First-principles data

monoclinic HfO2, pair made of Hf-site Ti and Hf-site Sr (Ti_Hf–Sr_Hf), charge -1, spin 1/2, about C1 symmetry, nucleus: Sr with 7 O at 2.27 to 2.55 Å, part of the defect, 4.45 Å from the atom with the most spin | PBEsol on HSE06 geometries (remark: this charge is never the stable one) | Voronoi spin population of the atom 0.009 electrons
4H-SiC, pair made of Si-site vanadium and C-site Cl, 4H polytype, charge -1, spin 3/2, on the hexagonal site of C and the hexagonal site of Si, about Cs symmetry, nucleus: C with 4 Si at 1.87 to 1.90 Å, 3.3 Å from the atom with the most spin, mean of 2 alike | r2SCAN on HSE06 geometries | Voronoi spin population of the atom 0.030 electrons
diamond cubic Si, pair made of a substitutional Te impurity and a substitutional Ga impurity (Te_Si–Ga_Si), charge 0, spin 1/2, about C3v symmetry, nucleus: Si with 4 Si at 2.35 to 2.36 Å, 5.77 Å from the atom with the most spin, mean of 6 alike | PBEsol on HSE06 geometries (remark: the cell is far too small for this state; sensitive to the k-mesh) | Voronoi spin population of the atom 0.006 electrons